Simulation summary

## AgSeS2 (C2)
DFT (PBE) results
calculated Eg (direct): 0.85 eV

## PdCoLiF₆ (P-31c)
DFT (PBE) results
maximum magnetic moment on an individual atom: 1.23 Bohr magnetons
saturation magnetisation μ_0M_s: 0.00 T
energy by which FM order is favored over the best competing order: -74 meV per magnetic atom